Calculated properties

Crystal; Space group; System; Theory; Remark; Formation enthalpy [eV]
In6PAs5; R3; neutral As vacancy (site 1 of 3), 24-atom cell, from the pure elements; MACE-MPA-0 (machine-learned potential); -; 2.12
tetragonal ZnWNb6; I4/mmm; neutral W-on-Zn antisite (W_Zn), 32-atom supercell, referenced to the pure elements; r2SCAN meta-GGA; -; -0.64
trigonal Ta2SnPtSe8; P3m1; neutral Ta vacancy (V_Ta) (site 2 of 2), 36-atom supercell, referenced to the pure elements; HSE06+D3(BJ); doubtful: it includes the strain energy of another functional's geometry; 3.62
tetragonal Pd7YSi2; I4/mmm; neutral H in an interstitial position (H_i), 30-atom supercell, referenced to the pure elements; r2SCAN+D3(BJ)-ATM; -; 0.12
tetragonal Zn2Rh4TiGe; P4/mmm; neutral Zn vacancy (V_Zn) (site 1 of 2), 32-atom supercell, referenced to the pure elements; r2SCAN+D3(BJ); -; 0.86
tetragonal CrNb2; I4/mmm; neutral Nb vacancy (V_Nb), supercell of 27 atoms, under niobium-rich conditions; DFT (PBEsol); -; 3.57
monoclinic Ti5NaSe8; C2/m; neutral Na self-interstitial (Na_i), 28-atom supercell, referenced to the pure elements; MACE-MPA-0 (machine-learned potential); -; -0.23
TiSi; Cmmm; neutral Si vacancy, 32-atom cell, Ti-rich; BEEF-vdW; -; 0.89
hexagonal iridium monoboride (IrB); P6_3/mmc; neutral B vacancy (V_B), supercell of 32 atoms, under iridium-rich conditions; DFT (PBEsol); -; 0.32
tetragonal IrV7; I4/mmm; neutral vanadium-on-Ir antisite, supercell of 32 atoms, under vanadium-rich conditions; HSE06 hybrid DFT; doubtful: it includes the strain energy of another functional's geometry; -0.05
monoclinic GaIn2As3; Pm; neutral In-on-Ga antisite (In_Ga) (site 1 of 2), 24-atom supercell, referenced to the pure elements; r2SCAN+SOC; doubtful: it includes the strain energy of another functional's geometry; 0.10
Ag3In2GaSe6; C2; neutral Se vacancy (site 4 of 6), 24-atom cell, from the pure elements; r2SCAN meta-GGA; -; 2.37
tetragonal Al4AuSc5; P4/mmm; neutral Sc vacancy (V_Sc) (site 3 of 3), 40-atom supercell, referenced to the pure elements; r2SCAN meta-GGA; -; 1.41
cubic copper chromite (CuCr2O4); Fd-3m; neutral O vacancy (V_O), 28-atom supercell, referenced to the pure elements; r2SCAN meta-GGA; -; 4.54
tetragonal SnPt9Mn2; P4/mmm; neutral Sn-on-Mn antisite (Sn_Mn), 24-atom supercell, referenced to the pure elements; DFT (PBEsol); -; -0.08
rhombohedral MoWS3Te; R3m; neutral S vacancy (V_S) (site 3 of 3), 24-atom supercell, referenced to the pure elements; r2SCAN meta-GGA; doubtful: it includes the strain energy of another functional's geometry; 3.63
TaMo3Se4Te4; Cm; neutral O interstitial, 24-atom cell, from the pure elements; rVV10; -; -1.55
Y6P5As; C2/m; neutral P vacancy (site 1 of 3), 36-atom cell, from the pure elements; r2SCAN+D3(BJ)-ATM; -; 3.69
V15Ru; Pm-3m; neutral V vacancy (site 4 of 4), 32-atom cell, Ru-rich; HSE06 hybrid DFT; doubtful: it includes the strain energy of another functional's geometry; 2.60
trigonal Pt5Se8Te2; P-3m1; neutral Se-on-Pt antisite (Se_Pt) (site 2 of 3), 45-atom supercell, referenced to the pure elements; rVV10; -; 1.40
tetragonal ZnRh5Mg4; P4/mmm; neutral Zn vacancy (V_Zn), 40-atom supercell, referenced to the pure elements; DFT-LDA; doubtful: it includes the strain energy of another functional's geometry; 3.57
monoclinic ZnCo8Zr3; Cm; neutral Zr vacancy (V_Zr) (next to 12 Co and 4 Zr), 36-atom supercell, referenced to the pure elements; r2SCAN+rVV10; doubtful: it includes the strain energy of another functional's geometry; 2.30
tetragonal AlIn3As4; I-42m; neutral In vacancy (V_In) (site 1 of 2), 40-atom supercell, referenced to the pure elements; SevenNet-l3i5+D3(BJ) (machine-learned potential); -; 1.71
rhombohedral BiSnIn2Au2; R3m; neutral Bi-on-In antisite (Bi_In) (4-fold site), 24-atom supercell, referenced to the pure elements; PET-OMAD-S (machine-learned potential); -; 0.45
TaCrGaC; P-6m2; neutral Ga-on-Cr antisite, 32-atom cell, from the pure elements; r2SCAN+rVV10; doubtful: it includes the strain energy of another functional's geometry; 1.95
CaAu4Al8Si; P4mm; neutral Au vacancy (site 3 of 4), 28-atom cell, from the pure elements; r2SCAN meta-GGA; -; 3.18
tetragonal Al4InP5; I-4m2; neutral P vacancy (V_P) (site 2 of 3), 50-atom supercell, referenced to the pure elements; r2SCAN meta-GGA; -; 4.74
MgBe2P2; P-3m1; neutral P vacancy, 45-atom cell, from the pure elements; HSE06 hybrid DFT; doubtful: it includes the strain energy of another functional's geometry; 4.17
WMo11; Immm; neutral Mo vacancy (site 3 of 5), 24-atom cell, Mo-rich; mBEEF; doubtful: it includes the strain energy of another functional's geometry; 3.46
tetragonal SnMoTi; I4/mmm; neutral Mo-on-Ti antisite (Mo_Ti), 30-atom supercell, referenced to the pure elements; DFT (PBEsol); -; 0.84
BaPd4SnP2; P4/mmm; neutral Pd vacancy, 32-atom cell, from the pure elements; r2SCAN meta-GGA; -; 1.34
orthorhombic CuMgCa; Pbcm; neutral Ar in an interstitial position (Ar_i), 24-atom supercell, referenced to the pure elements; DFT (PBEsol); -; 3.07